Crystal & Symmetry & Functional & ion-clamped dielectric constant & Ionic contribution to the dielectric constant & Refractive index (RI) & Linear birefringence & Reflectivity below the band gap & Electronic contribution to the polarizability [Å³ per formula unit] \\
\hline
Fe₂GeO₅ & P1̄ & r2SCAN+U and HSE06 & 4.49 & 9.74 & 2.12 & 0.105 & 0.129 & 11.4 \\